Formula  Case  Functional  Remark  Result
surface reaction (CH3)2NNH2(ads) → N(CH3)2(ads) + NH2(ads) on CH2CHCH2-covered Ir(111) (2.9 CH2CHCH2 per nm²)  A = 1.03 nm²  optB88-vdW//rev-vdW-DF2  the same calculation in rev-vdW-DF2 missed its lab check on clean surfaces' barriers; the layer rearranges into a higher form than its reference, and a lower one may exist  activation barrier from the adsorbed reactant 0.23 eV; energy of the transition state less that on the clean surface, both relative to the gas 0.83 eV
the reaction AlHI* → AlH* + I* on Al-terminated NiAl(100)  -  RPBE//rev-vdW-DF2  -  activation barrier from the adsorbed reactant 0.44 eV
bond-breaking step HCOOH* → HCO* + OH* on Rh(111) with a pre-adsorbed (Cp) layer of 1.9 nm⁻²  A = 1.57 nm²  r2SCAN+rVV10//rev-vdW-DF2  the same calculation in rev-vdW-DF2 missed its lab check on clean surfaces' barriers; an adsorbed state may be short-lived; the slab's lower magnetic state isn't used  activation barrier from the adsorbed reactant 0.21 eV
the reaction CCO* → C2* + O* on Mo(321) precovered with 18.9 O per nm²  1.11 nm² cell  RPBE//rev-vdW-DF2  the surface itself rearranges; the layer rearranges into a lower form than its reference; an adsorbed state may be short-lived; the layer has a lower arrangement that the search missed; the barrier may be too high, as the path starts above the reactants' lowest state; counts from the reactant's rearranged layer; the top may be too high, as its layer is in a higher form than the reactant's; may include a further rebuilding of the surface  activation barrier from the adsorbed reactant 4.20 eV